Computed values

Q: What does r²SCAN+rVV10 give for HfZrS4 (C2/m)?
A: The √⟨u²⟩ per Cartesian component for Hf at 0 K is 0.035 angstrom, the √⟨u²⟩ per Cartesian component for Zr at 0 K is 0.042 angstrom and the √⟨u²⟩ per Cartesian component for S at 0 K is 0.049 angstrom.

Q: What does r²SCAN+rVV10 give for monoclinic Ba6 Pt1 S5 (No. 12) (at 600 K)?
A: The phonon thermal conductivity in the a direction inside one 100 nm grain is 1.2 W/m-K, the intragrain lattice thermal conductivity along b for a grain size of 100 nm is 1.1 W/m-K and the κ_L along c in a single 100 nm grain is 1.2 W/m-K.

Q: What does r²SCAN + SOC give for p-type transport in rhombohedral cesium metaborate (CsBO2) (No. 167) (remark: The holes are so heavy that they may hop rather than move in bands, which the calculation assumes)?
A: The (S²σ/τ)_max at room temperature is 5.3 ×10¹⁰ W/(m K² s), the (S²σ/τ)_max at T = 600 K is 3.8 ×10¹⁰ W/(m K² s) and the (S²σ/τ)_max at T = 900 K is 2.8 ×10¹⁰ W/(m K² s).

Task: estimate the r²SCAN result for x-Ca2SiO4 (P21/c) (at 300 K).
Answer: cubic anharmonic force as a percentage of the harmonic force at classical thermal displacements 15, 100 × τ_4ph⁻¹/τ_total⁻¹ for heat-carrying modes 23 and off-diagonal contribution to lattice thermal conductivity in percent 53